{"compound": "GaZnAgSe3", "space_group": "No. 8", "method": "vdW-DF-cx", "remark": "doubtful: it includes the strain energy of another functional's geometry", "energy of formation [eV/atom]": -0.45}
{"compound": "Pb3Bi2Te6", "space_group": "R-3m", "method": "GFN1-xTB (tight binding)", "shear modulus (Hill average) [GPa]": 22.43, "Young's modulus (Hill average) [GPa]": 61.32, "elastic constant C11 [GPa]": 112.2, "elastic constant C12 [GPa]": 50.49, "elastic constant C13 [GPa]": 68.75, "elastic constant C33 [GPa]": 91.09}
{"compound": "MgAl2O4 spinel", "space_group": "Fd-3m", "system": "-1.2% uniaxial strain along [111]", "method": "DFT-r2SCAN", "computed band gap [eV]": 6.20}
{"compound": "Mn6N", "space_group": "No. 162", "method": "DFT-HSE06", "computed band gap [eV]": 0.00}
{"compound": "Zn2CuNiAu2Ti2", "space_group": "No. 115", "method": "vdW-DF3-opt1", "volume [Å³/atom]": 14.4}
{"compound": "NaK2OBr", "space_group": "No. 123", "method": "MACE-MPA-0 (machine-learned potential)", "remark": "without LO-TO splitting", "top optical phonon [cm-1]": 387}
{"compound": "Gd3ScC", "space_group": "Pm-3m", "method": "MACE-MPA-0 (machine-learned potential)", "shear modulus (Hill average) [GPa]": 33.79, "Young's modulus (Hill average) [GPa]": 84.50, "elastic constant C11 [GPa]": 97.34, "elastic constant C12 [GPa]": 36.00, "elastic constant C44 [GPa]": 36.04, "Poisson's ratio (Hill average)": 0.251}
{"compound": "Zr3MgN", "space_group": "No. 221", "method": "DFT (LDA)", "energy of formation [eV/atom]": -0.90}
{"compound": "In2CdGeSb4", "space_group": "No. 121", "method": "DFT-HSE06", "volume [Å³/atom]": 33.2}
{"compound": "NbTaCN", "space_group": "P31m", "method": "DFT-PBEsol", "lowest optical phonon at the zone centre (negative if imaginary) [cm⁻¹]": 135.5, "resistivity from phonons at 300 K (in the basal plane) [μΩ cm]": 50.99, "resistivity from phonons at 300 K (along c) [μΩ cm]": 60.98, "electron-phonon coupling constant λ": 0.674, "electrons' mean free path at 300 K [nm]": 4.325}
{"compound": "HgCu2SiSe4", "space_group": "No. 121", "system": "-3% biaxial strain in the (001) plane", "method": "PET-OMAD-S (machine-learned potential)", "lowest optical phonon at the zone centre (negative if imaginary) [cm⁻¹]": 32.54}
{"compound": "AuCuO2", "space_group": "No. 166", "method": "DFT-PBEsol", "density of states within about 0.2 eV of the Fermi level [states/eV per atom]": 0.472, "mean Fermi velocity [10⁵ m/s]": 3.422}
{"compound": "SrYCuSe3", "space_group": "Cmcm", "method": "optPBE-vdW", "mean electron mass [m_e]": 0.67}
{"compound": "Cu3ZnMg4", "space_group": "No. 123", "method": "DFT-r2SCAN", "volume [Å³/atom]": 15.7}
{"compound": "ZrSiC2", "space_group": "No. 186", "method": "PET-OMAD-S (machine-learned potential)", "energy of formation [eV/atom]": 0.01}
{"compound": "HfSi2GeSe8", "space_group": "No. 35", "method": "DFT-HSE06", "density of states within about 0.4 eV of the Fermi level [states/eV per atom]": 0.235}
{"compound": "L21 SnCo2Mn", "system": "-3% biaxial strain in the (001) plane", "expt.": "unstrained SnCo2Mn (L2_1, Fm-3m): ordered moment = 3.6 μB (for Mn)", "method": "DFT-PBEsol", "density of states within about 0.2 eV of the Fermi level [states/eV per atom]": 0.349, "mean Fermi velocity [10⁵ m/s]": 5.001, "spin polarisation near the Fermi level [%]": 70.82, "largest spin moment on one atom [μB]": 3.111, "energy relative to the unstrained cell [meV/atom]": 16.38, "mean in-plane stress, positive in tension [GPa]": -6.954}
{"compound": "Cu2SnS3", "space_group": "Cc", "system": "at 6 GPa", "method": "PET-MAD-S 1.6 (machine-learned potential)", "lowest optical phonon at the zone centre (negative if imaginary) [cm⁻¹]": 42.62}
{"compound": "BAlAs2", "space_group": "Pmm2", "method": "DFT-HSE06", "volume [Å³/atom]": 17.9}
{"compound": "Ca2Sb", "space_group": "P4/nmm", "method": "SevenNet-l3i5 (machine-learned potential)", "energy of formation [eV/atom]": -0.86}
{"compound": "RhV", "space_group": "No. 221", "method": "DFT-r2SCAN", "density [g/cm³]": 9.172, "mean distance to the nearest neighbour [Å]": 2.625, "lattice constant a [Å]": 3.031, "mean distance from the V site to its 8 nearest neighbours [Å]": 2.625}
{"compound": "CrRh2", "space_group": "P63/mmc", "system": "+1% biaxial strain in the (11-20) plane", "method": "SCAN+rVV10", "density of states within about 0.2 eV of the Fermi level [states/eV per atom]": 0.729, "energy relative to the unstrained cell [meV/atom]": 3.862, "mean in-plane stress, positive in tension [GPa]": 5.743}
{"compound": "SnZrTiWS8", "space_group": "No. 2", "method": "PET-MAD-S 1.6 (machine-learned potential)", "bulk modulus [GPa]": 35}
{"compound": "CoSi", "space_group": "No. 62", "system": "-2.4% biaxial strain in the (001) plane", "method": "DFT-PBEsol", "density of states within about 0.2 eV of the Fermi level [states/eV per atom]": 0.490, "energy relative to the unstrained cell [meV/atom]": 14.51, "mean in-plane stress, positive in tension [GPa]": -9.018}